Simulation summary

Br_S-doped cubic ZnS (F-43m) at 6.25% S-site occupancy (1.6×10^21 cm^-3), periodic array of neutral dopants, at the undoped r2SCAN lattice, no spin-orbit coupling by r2SCAN (remark: the same calculation in HSE06 missed its lab check) → computed change in Eg on adding as many electrons to the undoped host in jellium -0.031 eV